Relaxed structures from a DFT study of the gas-phase ligand exchange MoCp2Cl2 + SiH3N(CH3)2 → Mo(N(CH3)2)Cp2Cl + SiH3Cl

They can include metastable forms and fragments. Learned potentials proposed many of the starting structures.

A free molecule (12 C, 1 Cl, 16 H, 1 Mo and 1 N atoms, singlet), relaxed in ωB97X-D3(BJ):
31
pbc="F F F"
Mo -0.288 0.114 0.472
C 1.135 -2.472 -0.578
H 0.832 -2.905 0.379
H 2.17 -2.804 -0.797
H 0.491 -2.917 -1.375
N 1.062 -1.03 -0.557
C 1.576 -0.504 -1.797
H 2.604 -0.872 -1.989
H 1.614 0.596 -1.791
H 0.972 -0.803 -2.687
C 0.932 2.118 0.415
H 1.075 2.695 -0.497
C -0.154 2.251 1.347
H -0.964 2.971 1.275
C 0.022 1.321 2.396
H -0.621 1.165 3.259
C 1.262 0.641 2.129
H 1.674 -0.176 2.716
C 1.825 1.167 0.953
H 2.722 0.791 0.466
C -1.524 -0.76 -1.363
H -1.094 -1.501 -2.035
C -2.224 -1.051 -0.179
H -2.41 -2.048 0.211
C -2.557 0.173 0.478
H -3.127 0.268 1.4
C -2.058 1.223 -0.348
H -2.228 2.285 -0.204
C -1.369 0.646 -1.469
H -0.899 1.181 -2.292
Cl -0.449 -1.765 2.06

An intermediate (12 C, 2 Cl, 19 H, 1 Mo, 1 N and 1 Si atoms, singlet), relaxed in ωB97X-D3(BJ):
36
pbc="F F F"
Mo -0.668 -0.029 0.577
C -2.064 -0.741 -1.019
H -1.963 -1.741 -1.427
C -2.854 -0.411 0.132
H -3.426 -1.109 0.739
C -2.747 0.987 0.308
H -3.254 1.565 1.075
C -1.896 1.526 -0.71
H -1.525 2.547 -0.827
C -1.508 0.469 -1.544
H -0.845 0.591 -2.396
C 0.062 1.989 1.569
H 0.047 2.915 0.989
C 1.137 1.089 1.55
H 2.056 1.265 0.997
C 0.762 -0.072 2.297
H 1.364 -0.955 2.484
C -0.553 0.141 2.829
H -1.108 -0.548 3.462
C -0.969 1.414 2.378
H -1.91 1.895 2.631
Cl -0.788 -2.408 1.16
Cl 0.786 3.188 -1.332
C 0.654 -1.867 -1.756
H 1.522 -2.308 -2.272
H 0.114 -2.659 -1.223
H 0.009 -1.419 -2.52
N 1.12 -0.835 -0.787
C 2.172 -1.509 0.025
H 2.91 -1.981 -0.644
H 1.716 -2.281 0.656
H 2.708 -0.784 0.647
Si 2.011 0.406 -1.798
H 3.018 -0.473 -2.477
H 1.122 0.872 -2.865
H 2.79 1.27 -0.906
